DFT results

copper gold gallium telluride (CuAuGa₂Te₄) (I4̄, no. 82)
functional: r2SCAN+rVV10 and r2SCAN
elastic stiffness constant C11: 78.3 GPa
elastic stiffness constant C12: 47.2 GPa
elastic stiffness constant C13: 47.6 GPa
elastic stiffness constant C33: 76.9 GPa
elastic stiffness constant C44: 32.2 GPa
elastic stiffness constant C66: 33.4 GPa

NaLaCoWO₆ (P2₁, no. 4)
functional: r2SCAN+U and HSE06
elastic stiffness constant C11: 228 GPa
elastic stiffness constant C12: 95.5 GPa
elastic stiffness constant C13: 108 GPa
elastic stiffness constant C22: 218 GPa
elastic stiffness constant C23: 98.6 GPa
elastic stiffness constant C33: 208 GPa

titanium vanadium oxide (Ti₂VO₄) (Fdd2, no. 43)
functional: r2SCAN+U and HSE06
elastic stiffness constant C44: 79.9 GPa
elastic stiffness constant C55: 96.4 GPa
elastic stiffness constant C66: 98.9 GPa

Bi₆ZrO₈(PO₄)₂ (C2, no. 5)
functional: r2SCAN
elastic stiffness constant C11: 87.5 GPa
elastic stiffness constant C12: 27.6 GPa
elastic stiffness constant C13: 47.0 GPa
elastic stiffness constant C22: 156 GPa
elastic stiffness constant C23: 32.2 GPa
elastic stiffness constant C33: 131 GPa

chromium tin ruthenium oxide (CrSnRuO₆) (P4₂nm, no. 102)
functional: PBEsol+U
elastic stiffness constant C11: 249 GPa
elastic stiffness constant C12: 199 GPa
elastic stiffness constant C13: 152 GPa
elastic stiffness constant C33: 435 GPa
elastic stiffness constant C44: 102 GPa
elastic stiffness constant C66: 202 GPa

Cu₂ZnSiSe₂S₂ (C2, no. 5)
functional: r2SCAN
elastic stiffness constant C44: 46.8 GPa
elastic stiffness constant C55: 31.8 GPa
elastic stiffness constant C66: 47.9 GPa
elastic stiffness constant C15: -13.2 GPa
elastic stiffness constant C25: 0.3 GPa
elastic stiffness constant C35: 11.0 GPa

barium tantalum nitride (BaTa₂N₄) (Cc, no. 9)
functional: r2SCAN
elastic stiffness constant C44: 32.8 GPa
elastic stiffness constant C55: 32.8 GPa
elastic stiffness constant C66: 25.1 GPa
elastic stiffness constant C15: 4.9 GPa
elastic stiffness constant C25: -3.8 GPa
elastic stiffness constant C35: 0.0 GPa

half-Heusler NbRuSb (F-43m)
functional: r2SCAN
elastic stiffness constant C11: 282 GPa
elastic stiffness constant C12: 132 GPa
elastic stiffness constant C44: 72.0 GPa

Sr3GeSe4 (Pmm2)
functional: r2SCAN+rVV10 and r2SCAN
elastic stiffness constant C44: 15.5 GPa
elastic stiffness constant C55: 43.7 GPa
elastic stiffness constant C66: 18.9 GPa

AgInGeTe₄ (I4̄, no. 82)
functional: r2SCAN+rVV10 and r2SCAN
elastic stiffness constant C16: 1.1 GPa

RbNbB₂O₆ (Pmn2₁, no. 31)
functional: r2SCAN
elastic stiffness constant C11: 142 GPa
elastic stiffness constant C12: 24.5 GPa
elastic stiffness constant C13: 23.7 GPa
elastic stiffness constant C22: 100 GPa
elastic stiffness constant C23: 27.3 GPa
elastic stiffness constant C33: 65.9 GPa

Ba₃Sc₂Ge₄O₁₄ (C2, no. 5)
functional: r2SCAN
elastic stiffness constant C44: 44.7 GPa
elastic stiffness constant C55: 50.6 GPa
elastic stiffness constant C66: 44.3 GPa
elastic stiffness constant C15: -1.4 GPa
elastic stiffness constant C25: -14.3 GPa
elastic stiffness constant C35: -3.4 GPa

Cd2ZnTe3 (Cc)
functional: r2SCAN+rVV10 and r2SCAN
elastic stiffness constant C46: -6.1 GPa

TlBSe3 (Cc)
functional: r2SCAN
elastic stiffness constant C46: -3.0 GPa

NiP2O7 (P21)
functional: r2SCAN+U
elastic stiffness constant C11: 196 GPa
elastic stiffness constant C12: 55.4 GPa
elastic stiffness constant C13: 57.9 GPa
elastic stiffness constant C22: 134 GPa
elastic stiffness constant C23: 72.2 GPa
elastic stiffness constant C33: 138 GPa

lutetium yttrium oxide (Lu₇YO₁₂) (I2₁2₁2₁, no. 24)
functional: r2SCAN
elastic stiffness constant C44: 81.3 GPa
elastic stiffness constant C55: 82.0 GPa
elastic stiffness constant C66: 82.6 GPa